Calculated properties

Task: estimate the rev-vdW-DF2 result for a lone yttrium adatom on otherwise adsorbate-free β-Mo₂N(001) (remark: the same calculation in r2SCAN+rVV10 missed its lab check on barriers).
Answer: hopping barrier along the easiest diffusion direction 0.611 eV